Calculated properties

rev-vdW-DF2 run on clean Cu(111), ordered monolayer of the phosphonic acid C6H7O3P (R-PO(OH)2 → RPO3H* + ½ H2, R = phenyl), 1-molecule cell, 3.64 molecules/nm² (remark: this kind of calculation missed its lab check; such tilts were far too large) finished: θ_tilt of the chains (vs surface normal) = 43 degrees
RPBE on r²SCAN geometries run on zirconium in P63/mmc, I2-type BSF on (0001), εxx = εyy = −2%, with x and y in the plane (remark: not checked against measurements) finished: fault energy per unit area = 216 mJ/m²
HISS run on monoclinic HfO2 in P21/c, Zr on Hf's site next to a vacancy of O, on the O site with 4 Hf neighbours at a mean 2.20 Å, net spin 1 μB at charge -1 and 0 μB at charge -2 (remark: the spin is unsure) finished: configuration coordinate displacement ΔQ for the -1/-2 transition = 2.09 amu^½ Å, ΔR_max between charge states -1 and -2 = 0.10 angstrom
r²SCAN ΔSCF on r²SCAN+rVV10 geometries run on clean Ru(0001), C atom (bonded to H, 2 C and Hf; one of 9 alike) of intact adsorbed HfCp2Cl2, θ = 0.99 nm⁻² (remark: its lab check passed, but had no case like this; at best metastable, as a reacted form is lower) finished: binding energy Eb of the carbon 1s level with respect to the Fermi energy after calibration to one experimental line = 284.63 eV
ωB97M-V with measured sublimation enthalpies run on reaction Rh(C2H4)2(acac)(g) + 3 NH3(g) → Rh(s) + 2 C2H4(g) + 3 HCN(g) + 2 CO(g) + 13/2 H2(g), acac: acetylacetonate (remark: this method missed its lab check) finished: ΔH_rxn(298 K) = 7.15 eV
optB88-vdW//r²SCAN+rVV10 run on a-SiO2 (4.1 OH/nm²), MoO2Cl2 adsorbed on a full inhibitor layer of bis(dimethylamino)dimethylsilane (bound by SiMe2(NMe2)2 + H* → SiC4H12N* + C2H7N; 2.1 per nm²), 1.45 nm² supercell (remark: not checked against measurements; one patch of a glass that a learned potential made; the slab has a lower form) finished: molecular adsorption energy (negative if bound) = -0.88 eV
DFT (PBEsol) run on Cl on the Al site at the (101)[010] symmetric tilt grain boundary in θ-CuAl2, solute concentration at the boundary of 1 atom/0.92 nm² (remark: not checked against measurements; a lower structure of the clean boundary exists) finished: ΔW_sep per solute atom (Rice-Wang), solute at the most stable site of either fracture surface, negative for embrittlement = -1.62 eV
DFT (PBEsol) run on silicon-doped HfO2 in the polar Pca2_1 phase, Si on 6.25% of cation sites, biaxially strained (+1%) (111) film, one Hf30Si2O64 special quasi-random supercell, monodomain state, direction 1 the long axis and direction 3 the polar axis, with P measured from fluorite (remark: not checked against measurements) finished: piezoelectric strain coefficient d33,f of a clamped thin film, normal to the film plane = 0.28 pm/V
DD-RSH-CAM run on zincblende Ge0.5Si0.5, Fe_Ge (remark: a further charge may be stable; a charge may not be stable; this method missed its lab check) finished: lowest value of q among the stable charge states = -2 e
LAK on r²SCAN geometries run on a-InGaZnO4 cooled at a rate of 3 × 10¹² K/s, In atom (bonded to 6 O at 2.10 to 2.35 Å), quenched sample no. 8, free of defects (remark: such values missed their lab check, which had only other elements; a learned potential made the glass) finished: ¹¹⁵In quadrupole coupling C_Q (eQV_zz/h) = -224 MHz
RPBE//rev-vdW-DF2 run on reaction Mo(N(CH3)2)2* + H* → Mo(N(CH3)2)* + HN(CH3)2* on Si-terminated hexagonal MoSi2(10-11) (remark: this method puts whole depositions too far uphill) finished: reaction energy with each species adsorbed separately = -0.42 eV
DFT (r2SCAN) run on polar orthorhombic (Pca21) ZrO2 with Y on 3.12% of the cation sites and F on 1.56% of the anion sites, stress-free, one quasi-random Zr31YO63F cell finished: mean static dielectric constant at fixed strain = 25.5, static dielectric constant along the long a axis at fixed strain = 21.6, ε22^S (static) = 27.6, static dielectric constant along the polar c axis at fixed strain = 27.4